First-principles data

corundum-type V$_2$O$_3$, +1.12% shear deformation between [0001] and [11-20]; DFT (PBEsol); density of states within about 0.2 eV of the Fermi level 0.306 states/eV per atom; spin polarisation near the Fermi level 23.02 %; largest spin moment on one atom 1.018 μB; vs expt.: unstrained V2O3 (R-3c): ordered moment 1.2 μB (for V)
Co$_3$Rh$_5$ [P4/mmm]; DFT-LDA; density of states within about 0.2 eV of the Fermi level 1.538 states/eV per atom; spin polarisation near the Fermi level 2.75 %; largest spin moment on one atom 1.224 μB
WCu2Al [P4/mmm]; AM05; density of states within about 0.2 eV of the Fermi level 0.250 states/eV per atom; mean Fermi velocity 6.854 10⁵ m/s
Ti2VSSe5 [P3m1], on the lattice of Hf2VSSe5; DFT-LDA; density of states within about 0.2 eV of the Fermi level 0.478 states/eV per atom; spin polarisation near the Fermi level 57.41 %; largest spin moment on one atom 1.262 μB